DFT results

Si, substitutional Mg atom, charge 0, spin 1, about C3v symmetry, nucleus: Si with 3 Si at 2.33 Å and 1 Mg at 2.49 Å, 4.18 Å from the atom with the most spin by DFT-HSE06 (remark: rough, as it's sensitive to the k-mesh; the isotropic part lacks core polarization) -> ²⁹Si isotropic hyperfine coupling constant 6.67 MHz, silicon-29 dipolar hyperfine coupling constant (A∥ − A_iso)/2 0.32 MHz